formula & case & theory & remark & result \\
\hline
H-terminated Si0.5Ge0.5(100)-(2×1) (one H per dimer atom) & reaction Si-H* + Ru(dmbd)(CO)3 → Si-Ru(CO)3(dmbd·H)* (Ru(dmbd)(CO)3 = tricarbonyl(2,3-dimethylbutadiene)ruthenium), 1.22 nm² cell, gas at 10 Pa & transition-state theory on ωB97M-V//r²SCAN+rVV10 & r2SCAN+rVV10 missed its lab check on sticking probabilities; one random arrangement of the alloy; the product can fall back, so it assumes a further step that takes 1 s; the saddle may be that of another motion; with estimated vibrations & log10 of the net rate per site in s⁻¹, ignoring competing reactions (150 °C) -12.4; log10 of the net rate per site in s⁻¹, ignoring competing reactions (250 °C) -10.7; log10 of the net rate per site in s⁻¹, ignoring competing reactions (350 °C) -11.0; log10 of the net rate per site in s⁻¹, ignoring competing reactions (450 °C) -11.4 \\
hydroxylated monoclinic ZrO2(-111), with 4.5 bridging OH per nm², carrying the product of O-H* + Ru(PhEt)(Et-chd) → O-Ru(PhEt)(Et-chd·H)* & reaction Ru(PhEt)(Et-chd·H)* + H2 → RuH(PhEt)(Et-chd·H)* + H* (with that H on an atom that held the fragment), 1.33 nm² cell & r²SCAN+rVV10 & not checked against measurements; the reference surface relaxed to a lower form; the surface rearranged as it relaxed & reaction energy (from the separated reactants to the adsorbed products, with the surface annealed) -0.35 eV \\
clean W(110) surface & bis(tert-butylimido)bis(dimethylamido)molybdenum adsorbed on a full inhibitor layer of butanethiol (bound by BuSH → C4H9S* + ½ H2; 6.1 per nm²), less one molecule per cell,, 1.48 nm² cell, gas at 10 Pa & transition-state theory on optB88-vdW//r²SCAN+rVV10 & not checked against measurements; the reference layer relaxed to a lower form; with estimated vibrations & log10 of the equilibrium fractional coverage by the intact molecule, ignoring reactions (250 °C) -6.6 \\
a-TiO2 with a surface OH coverage of 4.1 per nm² & reaction Ru(acac)2(CO)2 → Ru(acac)(CO)2* + acac* (Ru(acac)2(CO)2 = bis(acetylacetonato)dicarbonylruthenium), 1.46 nm² cell, gas at 10 Pa & transition-state theory on optB88-vdW//r²SCAN+rVV10 & r2SCAN+rVV10 missed its lab check on sticking probabilities; a lower, reacted state exists; one patch of a glass that a learned potential made; the product can fall back, so it assumes a further step that takes 1 s; the saddle may be that of another motion & log10 of the net rate per site in s⁻¹, ignoring competing reactions (150 °C) -4.8; log10 of the net rate per site in s⁻¹, ignoring competing reactions (250 °C) -7.0; log10 of the net rate per site in s⁻¹, ignoring competing reactions (350 °C) -8.7; log10 of the net rate per site in s⁻¹, ignoring competing reactions (450 °C) -9.9 \\
Ge(100)-(2×1), with one H on each dimer atom & reaction Ge-H* + Hf(NMe2)4 → Ge-NMe2* + HfH(NMe2)3 (Hf(NMe2)4 = tetrakis(dimethylamido)hafnium), 1.28 nm² cell, gas at 10 Pa & transition-state theory on r²SCAN+rVV10 & this method missed its lab check on sticking probabilities; a lower path may exist; with estimated vibrations & log10 of the prefactor of the reaction from the adsorbed state in s⁻¹ (250 °C) 12.6; log10 of the rate constant of the reaction from the adsorbed state in s⁻¹ (250 °C) 2.5 \\
a-Ta2O5:OH (4.7 per nm²) with O-Mo(C6H6)(C6H6·H)* from the O-H* + Mo(C6H6)2 step & reaction Mo(C6H6)(C6H6·H)* + H2 → Mo(C6H6·H)(H2)* + C6H6 (with the co-reactant's H-H bond parted), 1.27 nm² cell, gas at 10 Pa & transition-state theory on r²SCAN+rVV10 & not checked against measurements; a lower path may exist; from a constrained structure, not a true saddle; one patch of a glass that a learned potential made; the slab has a lower form; with estimated vibrations & Arrhenius activation energy of the reaction from the adsorbed state (250 °C) 1.03 eV; log10 of the prefactor of the reaction from the adsorbed state in s⁻¹ (250 °C) 11.5; log10 of the rate constant of the reaction from the adsorbed state in s⁻¹ (250 °C) 1.6; log10 of the reaction probability per collision (250 °C) -11.1 \\
amorphous SiO2 with 4.1 OH per nm² & reaction [C6H5O]* + Ru(tmm)(CO)3 → [C6H5O]Ru(tmm)(CO)2* + CO (Ru(tmm)(CO)3 = tricarbonyl(trimethylenemethane)ruthenium) at a full inhibitor layer of phenol (bound by phenol + OH* → C6H5O* + H2O; 4.1 per nm²), less one molecule per cell,, 1.45 nm² cell, gas at 10 Pa & transition-state theory on rev-vdW-DF2//r²SCAN+rVV10 & not checked against measurements; from a constrained structure, not a true saddle; one patch of a glass that a learned potential made; the slab has a lower form; with estimated vibrations & log10 of the net rate per site in s⁻¹, ignoring competing reactions (150 °C) -26.4; log10 of the net rate per site in s⁻¹, ignoring competing reactions (250 °C) -21.7; log10 of the net rate per site in s⁻¹, ignoring competing reactions (350 °C) -18.5 \\
wurtzite CoO(0001) with 5.7 bridging OH per nm² (a model of cobalt's native oxide) & reaction Ru(tmm)(CO)3 → Ru(tmm)(CO)2* + CO (Ru(tmm)(CO)3 = tricarbonyl(trimethylenemethane)ruthenium) at a full inhibitor layer of 3-hexyne (bound by hexyne + H* → C6H11*; 2.8 per nm²), less one molecule per cell,, 1.40 nm² cell & r²SCAN+rVV10 & not checked against measurements & reaction energy (from the separated reactants to the adsorbed products) 0.54 eV; reaction energy (from the separated reactants to the separated products) 0.53 eV \\
amorphous HfO2 with 6.7 OH per nm² & reaction C3H3N2* + H* → imidazole at a full inhibitor layer of imidazole (bound by imidazole + OH* → C3H3N2* + H2O; 3.3 per nm²), 1.19 nm² cell & transition-state theory on optB88-vdW//r²SCAN+rVV10 & r2SCAN+rVV10 missed its lab check on layers' densities and losses; one patch of a glass that a learned potential made; other bonds change too; the loss may only thin the layer & log10 of the net rate per site in s⁻¹, ignoring competing reactions (150 °C) -4.7; log10 of the net rate per site in s⁻¹, ignoring competing reactions (250 °C) -0.3; log10 of the net rate per site in s⁻¹, ignoring competing reactions (350 °C) 2.6; log10 of the net rate per site in s⁻¹, ignoring competing reactions (450 °C) 4.7 \\
clean Pt(111) surface & reaction C2H3O2* → C2H2O + HO* at a full inhibitor layer of acetic acid (bound by AcOH → C2H3O2* + ½ H2; 7.2 per nm²), 1.67 nm² cell & RPBE//r²SCAN+rVV10 & r2SCAN+rVV10 missed its lab check on layers' densities and losses; other bonds change too; the products may lie far above their lowest places & reaction energy (to the adsorbed products) 1.32 eV \\
clean Ru(0001) surface & reaction Ru(EtCp)2 → C14H17Ru* + H* (by C-H scission; Ru(EtCp)2 = bis(ethylcyclopentadienyl)ruthenium) at a full inhibitor layer of p-toluidine (bound by toluidine → C7H8N* + ½ H2; 1.9 per nm²), less one molecule per cell,, 1.57 nm² cell & r²SCAN+rVV10 & not checked against measurements; a higher saddle may lie on the way & transition-state energy (relative to the separated reactants) -1.24 eV; activation barrier (from the adsorbed state) 1.12 eV; shift of the transition-state energy by the inhibitor (inhibited less uninhibited surface, each at its best site) 1.05 eV \\
amorphous Al2O3 with 7.2 F per nm² & methoxo(methyl)bis(methylcyclopentadienyl)hafnium adsorbed, 2.22 nm² cell, gas at 10 Pa & transition-state theory on ωB97M-V//r²SCAN+rVV10 & not checked against measurements; one patch of a glass that a learned potential made; the slab has a lower form & log10 of the equilibrium fractional coverage by the intact molecule, ignoring reactions (250 °C) 0.0 \\
bare WC(0001), ending in W & reaction Ru(tmm)(CO)3 → C7H5O3Ru* + H* (by C-H scission; Ru(tmm)(CO)3 = tricarbonyl(trimethylenemethane)ruthenium), 0.88 nm² cell & r²SCAN+rVV10 & not checked against measurements & reaction energy (from the separated reactants to the adsorbed products) -6.81 eV \\
Si(100)-(2×1) surface with one NH2 and one H per dimer and all NH2 groups aligned on one side of the row & reaction MoO2Cl2 → MoOCl2* + O*, 1.18 nm² cell & optB88-vdW//r²SCAN+rVV10 & not checked against measurements; its electronic state is in doubt & reaction energy (from the separated reactants to the adsorbed products, with the surface annealed) -2.26 eV \\
amorphous MoO3 with an OH density of 4.1 nm⁻², as a model of native Mo oxide & reaction Ru(cymene)(chd) → Ru(cymene)* + chd (Ru(cymene)(chd) = (1,3-cyclohexadiene)(p-cymene)ruthenium), 1.46 nm² cell, gas at 10 Pa & transition-state theory on optB88-vdW//r²SCAN+rVV10 & r2SCAN+rVV10 missed its lab check on sticking probabilities; a lower path may exist; an upper limit; from a constrained structure, not a true saddle; its electronic state is in doubt; one patch of a glass that a learned potential made; with estimated vibrations & Arrhenius activation energy of the reaction from the adsorbed state (250 °C) 1.49 eV; log10 of the rate constant of the reaction from the adsorbed state in s⁻¹ (250 °C) -1.8; log10 of the reaction probability per collision (250 °C) -1.8 \\
amorphous WO3 with 4.1 OH/nm² (model of the native oxide on W) & reaction O-[C6H11]* + MoCl5 → O-MoCl4* + [C6H11]Cl at a full inhibitor layer of 3-hexyne (bound by hexyne + H* → C6H11*; 2.7 per nm²), less one molecule per cell,, 1.46 nm² cell & rev-vdW-DF2//r²SCAN+rVV10 & not checked against measurements; may be too low, as electrons probably enter the slab's coarsely sampled conduction band; one patch of a glass that a learned potential made; other bonds change too & reaction energy (from the separated reactants to the adsorbed products) -0.44 eV; reaction energy (from the separated reactants to the separated products) -0.16 eV \\
disordered RuO2 layer on Ru(0001), with 3.8 OH per nm² (a model of ruthenium's native oxide) & tetrakis(dimethylamido)titanium adsorbed, 1.57 nm² cell & transition-state theory on rev-vdW-DF2//r²SCAN+rVV10 & not checked against measurements; includes a change of the surface's moments; includes a rearrangement of the surface; its electronic state is in doubt; one patch of a glass that a learned potential made & Arrhenius activation energy of molecular desorption (250 °C) 2.47 eV; log10 of the rate constant of molecular desorption in s⁻¹ (150 °C) -6.0; log10 of the rate constant of molecular desorption in s⁻¹ (250 °C) -0.4; log10 of the rate constant of molecular desorption in s⁻¹ (350 °C) 3.4; log10 of the rate constant of molecular desorption in s⁻¹ (450 °C) 6.1 \\
clean Cu(111) surface & reaction Ru(tmm)(CO)3 → Ru(tmm)(CO)2* + CO* (Ru(tmm)(CO)3 = tricarbonyl(trimethylenemethane)ruthenium) at a full inhibitor layer of 1-hexene (bound by BuCHCH2 → C6H11* + ½ H2; 2.7 per nm²), 1.48 nm² cell & optB88-vdW//r²SCAN+rVV10 & not checked against measurements; the inhibitors move aside, over an unknown barrier; the top may be a constrained point on the way into the layer & transition-state energy (relative to the separated reactants) 0.20 eV; shift of the transition-state energy by the inhibitor (inhibited less uninhibited surface, each at its best site) 0.24 eV \\
hydroxylated hexagonal La2O3(0001), with 10.0 OH per nm² & reaction [C4H9S]* + Ru(EtCp)2 → EtCp* + [C4H9S]Ru(EtCp) (Ru(EtCp)2 = bis(ethylcyclopentadienyl)ruthenium) at a full inhibitor layer of butanethiol (bound by BuSH + OH* → C4H9S* + H2O; 5.8 per nm²), less one molecule per cell,, 1.20 nm² cell & rev-vdW-DF2//r²SCAN+rVV10 & not checked against measurements; from a constrained structure, not a true saddle; other bonds change too; the slab has a lower form; the surface has many forms, and lower ones may exist & transition-state energy (relative to the separated reactants) 5.89 eV; activation barrier (from the adsorbed state) 6.62 eV \\
a-Si3N4 with 4.3 NH2/nm² and 4.3 NH/nm² & reaction N-H* + HfCl4 → N-HfCl3* + HCl at a full inhibitor layer of phenol (bound by phenol → C6H5O* + H*; 1.7 per nm²), less one molecule per cell,, 1.16 nm² cell & r²SCAN+rVV10 & one patch of a glass that a learned potential made; the slab has a lower form & Bader charge of the reacting N atom at the transition state -1.63 e; Bader charge of the reacting H atom at the transition state 0.46 e; Bader charge of the reacting Hf atom at the transition state 2.52 e; Bader charge of the reacting Cl atom at the transition state -0.76 e \\
bare Rh(111) & full inhibitor layer of aniline (bound by aniline → C6H6N* + ½ H2), 0.99 nm² cell, 3.0 molecules per nm² & RPBE//r²SCAN+rVV10 & r2SCAN+rVV10 missed its lab check on layers' densities and losses; its electronic state is in doubt & mean reaction energy per molecule 0.70 eV \\
bare NiAl(110) & reaction HfCp(NMe2)3 → Hf(NMe2)3* + C5H5* (HfCp(NMe2)3 = (cyclopentadienyl)tris(dimethylamido)hafnium), 0.92 nm² cell, gas at 10 Pa & transition-state theory on rev-vdW-DF2//r²SCAN+rVV10 & this method missed its lab check on sticking probabilities; a lower path may exist; crowded by its periodic images; with estimated vibrations & log10 of the net rate per site in s⁻¹, ignoring competing reactions (150 °C) -15.5; log10 of the net rate per site in s⁻¹, ignoring competing reactions (250 °C) -13.7; log10 of the net rate per site in s⁻¹, ignoring competing reactions (350 °C) -12.5; log10 of the net rate per site in s⁻¹, ignoring competing reactions (450 °C) -12.5 \\
bare TiN(100) & reaction [C4H11O3Si]* + Mo(CO)6 → [C4H11O3Si]Mo(CO)5* + CO at a full inhibitor layer of butyltrihydroxysilane (bound by Si(nBu)(OH)3 → SiC4H11O3* + ½ H2; 5.6 per nm²), 1.78 nm² cell, gas at 10 Pa & transition-state theory on optB88-vdW//r²SCAN+rVV10 & not checked against measurements; from a constrained structure, not a true saddle; the final products' energy is unknown; with estimated vibrations & log10 of the net rate per site in s⁻¹, ignoring competing reactions (150 °C) -76.3; log10 of the net rate per site in s⁻¹, ignoring competing reactions (250 °C) -62.1; log10 of the net rate per site in s⁻¹, ignoring competing reactions (350 °C) -52.4 \\
clean C54-TiSi2(001) & reaction C2H3O2* + H2O → AcOH + OH* at a full inhibitor layer of acetic acid (bound by AcOH → C2H3O2* + H*; 3.2 per nm²), 1.57 nm² cell & r²SCAN+rVV10 & this method missed its lab check on layers' densities and losses; the slab has a lower form & transition-state energy (relative to the separated reactants) -0.17 eV; reaction energy (from the separated reactants to the adsorbed products) -0.40 eV; reaction energy (from the separated reactants to the separated products) 1.01 eV; desorption energy of the gaseous product 1.41 eV \\